Calculated properties

compound & system & theory & remark & result \\
\hline
WF5 + F⁺ + 2e⁻ channel in the electron ionization of gas-phase WF6 & - & r2SCAN-D4//ωB97X-D3(BJ) & not checked against measurements & thermochemical onset at 0 K 22.94 eV \\
wurtzite ZnO & Va(Zn), spin magnetic moments of 3 and 2 μB in charge states +1 and 0, respectively & r2SCAN & one charge would lose its carrier to a band; depends on the cell's size; such energies were too low in their lab check & vertical emission energy for radiative electron capture at charge state +1 1.21 eV \\